{"compound": "YAl3C3 (110)", "space_group": "Pbca, no. 61", "method": "r²SCAN", "surface energy [J/m²]": 2.05}
{"compound": "ZrPt (111)", "space_group": "P4/nmm, no. 129", "method": "r²SCAN", "surface energy [J/m²]": 1.55}
{"compound": "Mg5TeSe3S (010)", "space_group": "Cm, no. 8", "method": "r2SCAN+rVV10", "surface energy [J/m²]": 0.89}
{"compound": "MgPd8Sb2 (123)", "space_group": "Immm, no. 71", "method": "r²SCAN", "surface energy [J/m²]": 1.17}
{"compound": "bixbyite dysprosium oxide (111)", "method": "r²SCAN", "surface energy [J/m²]": 1.10}
{"compound": "Hf2TiO6 (131)", "space_group": "P2_1/c, no. 14", "method": "r²SCAN", "surface energy [J/m²]": 1.31}
{"compound": "Ba4Pt3Si20 (210)", "space_group": "Pm-3n, no. 223", "method": "r²SCAN", "surface energy [J/m²]": 0.99}
{"compound": "CsRbCd2Cl6", "space_group": "Pmn21", "system": "(210) surface", "method": "r2SCAN+rVV10", "surface energy [J/m²]": 0.35}
{"compound": "K2PdAs2 (210)", "space_group": "Cmcm, no. 63", "method": "r2SCAN+rVV10", "remark": "perhaps lowered by a distortion", "surface energy [J/m²]": 0.34}
{"compound": "Sc2Zr5GeS14 (001)", "space_group": "P-1, no. 2", "method": "r²SCAN", "surface energy [J/m²]": 0.07}
{"compound": "Li4RhH4 (001)", "space_group": "I4/m, no. 87", "method": "GGA-PBEsol", "surface energy [J/m²]": 0.72}
{"compound": "CuGaTeSe", "space_group": "I212121", "system": "(301) surface", "method": "r2SCAN+rVV10", "surface energy [J/m²]": 0.58}
{"compound": "Ca9Sc2O12 (111)", "space_group": "Cmcm, no. 63", "method": "r²SCAN", "remark": "may be polar", "surface energy [J/m²]": 1.31}
{"compound": "Sr4Zn3Si20 (100)", "space_group": "Pm-3n, no. 223", "method": "r²SCAN", "surface energy [J/m²]": 1.00}
{"compound": "TaIrSi (111)", "space_group": "F-43m, no. 216", "method": "r²SCAN", "remark": "may be polar", "surface energy [J/m²]": 2.38}
{"compound": "CaCdBe(SO4)F4", "space_group": "I-4m2", "system": "(100) surface", "method": "r²SCAN", "surface energy [J/m²]": 0.40}